Simulation summary

When trigonal B2 O6 Rb3 Tm1 (P-3m1, No. 164) is calculated with DFT (r2SCAN), the effective mass of electrons is 0.56 m0.
When La3Au4Si4 (Immm) is calculated with DFT (r2SCAN), the average QTAIM charge of La is 1.56 e, the average QTAIM charge of Au is -0.84 e and the average QTAIM charge of Si is -0.33 e.
We ran DFT (r2SCAN) on hexagonal Cd1 Si1 Sr1 (P6₃/mmc, No. 194) and found that its density of electronic states at ε_F is 0.070 per eV per atom.
We ran DFT (r2SCAN) on Ca2MgPt2 (Immm) and found that its Im ε_inter at ħω = 0.5 eV is 19, its Im ε_inter at ħω = 0.75 eV is 25, its Im ε_inter at ħω = 1 eV is 22, its Im ε_inter at ħω = 1.25 eV is 12, its Im ε_inter at ħω = 1.5 eV is 13 and its Im ε_inter at ħω = 2 eV is 9.8.
When MgNiIr2B (P4/mmm) is calculated with DFT (r2SCAN), the DOS at E_F with SOC is 0.33 per eV per atom and the cohesive energy per atom with spin-orbit coupling (SOC) is 5.35 eV per atom.
We ran r2SCAN+U on monoclinic F4 Fe3 O2 (C2/m, No. 12) and found that its electron occupation of the 3d subshell per iron atom is 5.8, its Fe 3d-band center vs. VBM (occupied states) is -5.85 eV, its electron occupation of the 2p subshell per oxygen atom is 5.2, its O 2p-band center vs. VBM (occupied states) is -3.62 eV, its electron occupation of the 2p subshell per fluorine atom is 5.7 and its F 2p-band center vs. VBM (occupied states) is -5.81 eV.
When tetragonal B2 Ge1 Nb5 (I4/mcm, No. 140) is calculated with DFT (r2SCAN), the color coordinate L* is 77, the a* coordinate in CIELAB color space is 0.00, the yellowness (b*) is 4 and the colour coordinate C* (CIELAB) is 4.
We ran r2SCAN+rVV10 on monoclinic C₂₁H₁₄N₂O₃ (P2₁, No. 4) and found that its VB1–VB2 splitting is 0.00 eV.
When rhombohedral Am1 Li8 O6 (R-3, No. 148) is calculated with DFT (r2SCAN), the effective mass of electrons is 35.00 m0.
When monoclinic C₄H₁₈CaCl₂O₈ (C2/c, No. 15) is calculated with r2SCAN+rVV10, the calculated energy band gap is 5.77 eV.
When cubic Ni4 Sn1 Zr1 (F-43m, No. 216) is calculated with DFT (r2SCAN), the free-carrier plasma energy without interband screening is 2.76 eV, the lowest plasmon energy ħω_pl is 15.27 eV, the α_s (opaque sample) is 39 %, the visible light transmittance of a 10 nm film is 15 % and the interband ε_2 averaged over 800–2500 nm is 47.
We ran DFT (r2SCAN) on monoclinic La2 Rh2 Sn1 (C2/c, No. 15) and found that its electron occupation of the 5d subshell per lanthanum atom is 2.1, its barycentre of the filled part of the La 5d band referenced to the Fermi energy is -2.32 eV, its electron occupation of the 4f subshell per lanthanum atom is 0.2, its barycentre of the filled part of the La 4f band referenced to the Fermi energy is -1.79 eV, its electron occupation of the 4d subshell per rhodium atom is 8.4 and its barycentre of the filled part of the Rh 4d band referenced to the Fermi energy is -2.32 eV.
When orthorhombic Fe1 Mg30 Mn1 O32 (Pmmm, No. 47) is calculated with r2SCAN+U, the width of the fully spin-polarized energy window below the VBM is 0.93 eV and the width of the fully spin-polarized energy window above the CBM is 0.10 eV.
We ran DFT (r2SCAN) on Ba3SrRu2O9 (C2/c) and found that its density of states effective mass for electrons is 7.0 m0, its N_c at 300 K is 4.7e+20 cm⁻³, its energy difference from the first conduction band to the next with the same spin is 0.00 eV, its hole eff. mass is 9.1 m0, its m*_DOS,h is 11 m0 and its valence-band effective DOS at 300 K is 8.7e+20 cm⁻³.
We ran DFT (r2SCAN) on orthorhombic Au2 Mg3 Zr1 (Pmc2₁, No. 26) and found that its density of electronic states at ε_F is 0.51 per eV per atom.
When Ni4Cu9Al11 (Cmmm) is calculated with DFT (r2SCAN), the shortest Ni–Al bond length is 2.37 Å, the shortest Cu–Al bond length is 2.54 Å, the shortest Ni–Cu bond length is 2.55 Å and the smallest copper–copper separation d_min is 2.58 Å.